| Compound | Case | Method | Remark | Result |
|---|---|---|---|---|
| hcp Ru Σ7 (21-30)[0001] symmetrical tilt grain boundary with Re impurity | one solute atom per 0.61 nm² | r²SCAN | this method missed its lab check | segregation energy from a substitutional site in bulk Ru (negative if bound) (most stable site) -0.15 eV |
| Mo at the coincidence interface of Ru(0001) with two sheets of graphene | one solute atom per 0.82 nm², matched at 13:16 surface cells, rotated by 13.9°, graphene strained by -1% and -1% | r2SCAN+rVV10 | not checked against measurements; an idealized interface, with no sites tried inside the graphene | segregation energy from a substitutional site in bulk Ru (negative if bound) (most stable site) -0.37 eV |
| Ta at the coincidence interface of Ru(0001) with Ti-terminated TiN(111) | one solute atom per 1.01 nm², matched at 16:13 surface cells, rotated by 13.9°, TiN strained by 0.3% and 0.3% | RPBE | not checked against measurements; an idealized interface, with no sites tried inside the TiN | segregation energy from a substitutional site in bulk Ru (negative if bound) (most stable site) -0.16 eV |
| P at the coincidence boundary between Ru (0001) and trigonal α-quartz SiO$_2$ (0001) terminated by O | substituting for Ru 0.7 Å from the interface plane, one solute atom per 0.82 nm², matched at 13:4 surface cells, rotated by 13.9°, SiO2 strained by -0.9% and -0.9% | r²SCAN | not checked against measurements; an idealized interface, with no sites tried inside the SiO2 | segregation energy from a substitutional site in bulk Ru (negative if bound) -1.19 eV |
| interfacial Cu in the Ru(0001)/Ti(0001) coincidence cell | substituting on the most compressed Ru site, one solute atom per 1.01 nm², matched at 16:13 surface cells, rotated by 13.9°, Ti strained by 2.2% and 2.2% | r²SCAN | not checked against measurements; an idealized interface, with no sites tried inside the Ti | segregation energy from a substitutional site in bulk Ru (negative if bound) -0.29 eV |
| cobalt at the coincidence-lattice interface between Ru(0001) and the Si-terminated (111) face of cubic 3C-SiC | one solute atom per 0.76 nm², matched at 4:3 surface cells, rotated by 30°, SiC strained by 1.4% and 1.4% | RPBE | not checked against measurements; an idealized interface, with no sites tried inside the SiC | segregation energy from a substitutional site in bulk Ru (negative if bound) (most stable site) -0.26 eV |
| S at the coincidence interface of Ru(0001) with Al-terminated α-Al2O3(0001) | one solute atom per 0.76 nm², matched at 3:1 surface cells, rotated by 30°, Al2O3 strained by -1.6% and -1.6% | r²SCAN | not checked against measurements; an idealized interface, with no sites tried inside the Al2O3; the cell's two interfaces act on each other across the thin layer; a lower structure may exist | segregation energy from a substitutional site in bulk Ru (negative if bound) (most stable site) -1.72 eV |
| interfacial Cu in the Ru(0001)/bcc-Ta(110) coincidence-lattice supercell | one solute atom per 0.76 nm², matched at 6:5 surface cells, rotated by 19.5°, Ta strained by 0.2% and -1.8% | PBEsol | not checked against measurements; an idealized interface, with no sites tried inside the Ta | segregation energy from a substitutional site in bulk Ru (negative if bound) (most stable site) -0.54 eV |